DFT results

1. Ru2GeSi (P21): PBE density ρ 9.005 g/cm3, average nearest-neighbor distance 2.427 Å, lattice parameter a 4.807 Å, cell parameter along the b axis 4.816 Å, unit-cell parameter c 4.826 Å, conventional unit cell angle β 91.05 °
2. CuSn₃O₄ (Pmm2, no. 25): r2SCAN+D3(BJ) density ρ 5.948 g/cm3, average nearest-neighbor distance 2.050 Å, lattice parameter a 3.892 Å, cell parameter along the b axis 7.338 Å, unit-cell parameter c 4.728 Å, ⟨dNN⟩ (Cu site, 4-fold coordination) 1.936 Å
3. ZrTa₂C₃ (C2/c, no. 15): r2SCAN density ρ 11.57 g/cm3, average nearest-neighbor distance 2.244 Å, lattice parameter a 5.565 Å, cell parameter along the b axis 9.627 Å, unit-cell parameter c 5.558 Å, conventional unit cell angle β 109.5 °
4. YGaN₂ (P3̄m1, no. 164): PBEsol density ρ 6.520 g/cm3, average nearest-neighbor distance 2.268 Å, lattice parameter a 3.248 Å, unit-cell parameter c 15.61 Å, ⟨dNN⟩ (Ga site, 6-fold coordination) 2.214 Å